First-principles data

Formula	Space group	Case	Method	Remark	Result
monoclinic gallium(III) oxide	-	hydrogen at an interstitial site, in the q = +1 charge state	PBEsol	rough, as an atom is too loosely held to be harmonic	H–O bond-stretching force constant (2 nearest O neighbours) 1.0 eV/Å²; H–Ga bond-stretching force constant (4 nearest Ga neighbours) 2.6 eV/Å²
wurtzite beryllium oxide	P63mc	hydrogen at an interstitial site, in the q = +1 charge state	PBEsol	its small supercell probably lowers the symmetry; rough, as an atom is too loosely held to be harmonic	radial force constant of the shortest H–O pair 43.5 eV/Å²; radial force constant of the shortest H–Be pair 3.1 eV/Å²; H–O stretching force constant for the 2nd nearest O atom -0.7 eV/Å²; bond-stretching force constant between hydrogen and each of its 2nd to 3rd closest beryllium atoms 1.9 eV/Å²; H–O bond-stretching force constant k (3rd–4th closest O atoms) -0.7 eV/Å²; H–Be stretching force constant for the 4th nearest Be atom 1.9 eV/Å²